Simulation summary

Crystal & Space group & Functional & Result \\
\hline
Cu5SeS4 & C2/m & r2SCAN+rVV10 & calculated density 5.13 g/cc; signed distance to the hull of all other phases (positive above) 5 meV/atom; cohesive energy per atom 3.83 eV/atom; electronic density of states at the Fermi level N(EF) 0.27 per eV per atom \\
SbB2O2F5 & P-1 & r²SCAN & calculated density 3.33 g/cc; signed distance to the hull of all other phases (positive above) 16 meV/atom; cohesive energy per atom 5.13 eV/atom \\
RuWO4 & P2/c & r2SCAN+rVV10 & calculated density 8.99 g/cc; cohesive energy per atom 6.15 eV/atom; electronic density of states at the Fermi level N(EF) 0.175 per eV per atom \\
Na2Hf4V3N9 & C2/m & r²SCAN & calculated density 8.89 g/cc; signed distance to the hull of all other phases (positive above) 117 meV/atom; cohesive energy per atom 6.15 eV/atom; electronic density of states at the Fermi level N(EF) 0.08 per eV per atom \\
FeCuGe & Pbcm & r²SCAN & calculated density 8.18 g/cc; signed distance to the hull of all other phases (positive above) 149 meV/atom; cohesive energy per atom 4.03 eV/atom; electronic density of states at the Fermi level N(EF) 0.33 per eV per atom \\
Hg3AsS4Cl & P6_3mc & r2SCAN+rVV10 & calculated density 6.43 g/cc; signed distance to the hull of all other phases (positive above) 7 meV/atom; cohesive energy per atom 2.44 eV/atom \\
Th3P2N2 & R-3m & r²SCAN & calculated density 8.45 g/cc; signed distance to the hull of all other phases (positive above) 84 meV/atom; cohesive energy per atom 6.65 eV/atom \\
AlTiTaO6 & Pnc2 & r²SCAN & calculated density 6.40 g/cc; signed distance to the hull of all other phases (positive above) 30 meV/atom; cohesive energy per atom 6.90 eV/atom \\